Computed values

DFT-r2SCAN predicts that CoFeTe2 (P-3m1) has a mean density of states in a window of roughly ±0.4 eV centred on E_F of 0.904 states/eV per atom, a highest Γ-point phonon frequency of the simulation cell of 225.4 cm^-1 and a mixing energy relative to CoTe and FeTe in the P63/mmc structure of 138.4 meV atom⁻¹.
DFT-r2SCAN predicts that AgInSn2 (Pmm2) has a unit-cell parameter a of 3.142 Å, a lattice parameter b of 4.214 Å, a length of lattice vector c of 7.335 Å, a density of 7.867 g/cc and an avg. NN distance r_NN of 3.096 Å.